Computed values

PBE run on TaSi4CGe4 (Imm2) finished: formation energy from the elements = 0.25 eV/atom
revPBE run on HfTiCN (R3m) (remark: doubtful: it includes the strain energy of another functional's geometry) finished: formation energy from the elements = -1.36 eV/atom